ZnIBr (P2221, No. 17) | r2SCAN+rVV10 | net magnetic moment: 0.00 μB per atom